isolated neutral Ar–Ba atom pair, lowest-lying state found, measured from the free-atom dissociation limit
functional: scalar-relativistic MP2
remark: not checked against measurements
pair potential V(r) at r = 2.6 Å: 0.953 eV
pair potential V(r) at r = 2.8 Å: 0.530 eV
pair potential V(r) at r = 3 Å: 0.323 eV
pair potential V(r) at r = 3.25 Å: 0.195 eV
pair potential V(r) at r = 3.5 Å: 0.124 eV
pair potential V(r) at r = 3.75 Å: 0.076 eV

a-SiO2-coated a-InGaZnO4, O vacancy with added 2 H (charge +2; 1.0 Å into the amorphous SiO2 from the interface; nearest its centre are H at 1.3 Å, Si at 1.6 Å and O at 1.8 Å) in a stack
functional: PBEsol on HSE06 geometries
remark: atoms' shifts narrowly missed their lab check; one small model of the interface; includes a wider rearrangement of the stack
initial-state contribution to the defect-induced O 1s binding-energy shift of an atom 4.7 Å from the defect's center: 0.14 eV